Computed values

crystal  space group  case  theory  E_vac − E_CBM [eV]
Sb2SeTe2  P21/m, #11  atomically thin sheet, 1 layer  HSE12s  4.33